{"compound": "calcium orthostannate (Ca2SnO4)", "space_group": "#55", "measured": "band gap = 5.05 eV", "method": "SOGGA", "calculated smallest direct gap [eV]": 2.871}
{"compound": "MgCu2TiS4", "space_group": "#82", "method": "HSEsol", "calculated smallest direct gap [eV]": 2.503}
{"compound": "C7H4NiO2S7", "space_group": "#15", "method": "HSE06+D3(BJ)", "calculated smallest direct gap [eV]": 0.909, "hole mass (harmonic mean over directions) [m_e]": 3.422}
{"compound": "C56H62Ge2", "space_group": "#2", "method": "DD-r2SCANH", "calculated smallest direct gap [eV]": 2.697}